First-principles data

reaction 1/3 [CuI]3(g) + 1/8 Si2H6(g) → Cu(s) + 1/4 SiI4(g) + 3/8 H2(g) | ωB97M(2) with measured sublimation enthalpies (remark: the same calculation in ωB97M-V missed its lab check) | reaction enthalpy at 298 K -0.13 eV